crystal, symmetry, theory, remark, energy of mixing from HfTi2InC and HfV2InC in the P4/mmm structure [meV/atom]
HfTiVInC, Pmmm, LDA, doubtful: it includes the strain energy of another functional's geometry, -15.36